Simulation summary

With hybrid DFT (HSE06), we obtain for an O vacancy near the interface of amorphous ZrO2 on amorphous Al2O3 (0.6 Å into the amorphous ZrO2 from interface 2, at a site bonded to 1 Al + 3 Zr) (remark: one site in one model; a metastable level; this method missed its lab check; includes rebonding) a vertical level above valence band of amorphous ZrO2 (charge +1 to 0) of 4.68 eV, a relaxation energy after the vertical transition (charge +1 to 0) of 1.18 eV, a vertical level above valence band of amorphous ZrO2 (charge 0 to +1) of 2.21 eV, a relaxation energy after the vertical transition (charge 0 to +1) of 1.29 eV and a mass-weighted displacement ΔQ between the charge states (+1/0) of 4.8 amu^½ Å.